Formula & Space group & System & Method & Remark & Result \\
\hline
outward diffusion of hydrogen at the Si-terminated hexagonal MoSi2(10-11) surface & - & 1.4 H atoms/nm², from its most stable site up to 2.15 Å deep to that on the surface & BEEF-vdW on rescaled rev-vdW-DF2 geometries & not checked against measurements & overall activation barrier Ea (not ZPE-corrected) 0.00 eV \\
alpha-quartz silicon(IV) oxide & P3_221 & Ga_Si-Al_Si associate, in its lowest form at each charge & DD-r2SCAN & the supercell may bias an open shell's anisotropy; not checked against measurements & ∂E^f/∂ε_biax, (001) plane, tensile ε > 0, q = -1, EF = VBM -87 meV/%; rate of change of the formation energy with uniaxial-stress tensile strain along [100], q = -1, Fermi energy at the valence band edge, lowest value over orientations -53 meV/%; maximum strain derivative of the defect formation energy over orientations, uniaxial tension along [100], charge state -1, Fermi level at the VBM -28 meV/% \\
Si(110) covered by 1 ML H (one per top Si atom) & - & etch step (*Si)(*SiH)Si(OH)2 + OH(g) → Si-O-Si, with the radical bridging the two atoms whose bond has parted (OH• breaking the Si-Si chain bond; once the site has reacted with 1 H2O), 1.25 nm² cell & r2SCAN+rVV10 & - & ZPE correction to the reaction energy (separated reactants → product) 0.16 eV \\
B4 zinc monoxide & - & V_Zn-Li_Zn associate, charge -1, spin 1, about C1 symmetry, nucleus: O with 2 Zn at 1.97 Å and 1 Li at 1.99 Å, with the most spin & HSE06 & - & site-projected net spin of p character (PAW sphere) 0.714 electrons \\
gaseous S(OEt)2⁻ & - & doublet, anion of: diethoxosulfur & ωB97X-D3(BJ) & - & charge on the S atom from Hirshfeld population analysis (HPA) -0.16 e; Hirshfeld charge per ethoxo ligand -0.41 e; spin population (Hirshfeld) of the sulfur atom 0.64; Hirshfeld spin population on each ethoxo ligand 0.17 \\
cubic boron monoarsenide (BAs) & F-43m & under a constant hydrostatic tension of 2 GPa, in tension along [100], other stresses relaxed, stress and strain counted from the hydrostatic state & r2SCAN & - & true stress σ at a tensile strain of 15% 34.5 GPa; true stress σ at a tensile strain of 17.5% 38.8 GPa; true stress σ at a tensile strain of 20% 42.4 GPa; true stress σ at a tensile strain of 22.5% 45.2 GPa; true stress σ at a tensile strain of 25% 47.2 GPa; true stress σ at a tensile strain of 27.5% 48.5 GPa \\
inverse spinel dizinc stannate & P4_122 & point defect Ni_Sn & HSE06 & the carriers may be the host's own; a charge may not be stable; this method missed its lab check & maximum stable charge state 2 e \\
hydroxylated bixbyite Y2O3(111) surface with 3.1 bridging OH groups per nm² & - & Al atom (in C2H6Al; bonded to 2 C, and to 2 O of the surface) of the adsorbed product of the step O-H* + AlMe3 → O-AlMe2* + CH4, coverage 0.52 per nm² & PBEsol ΔSCF on r2SCAN+rVV10 geometries & not checked against measurements; the product may have lower forms & Al 2p3/2 binding energy shift relative to Al bonded to 3 C in gas-phase trimethylaluminum -2.80 eV \\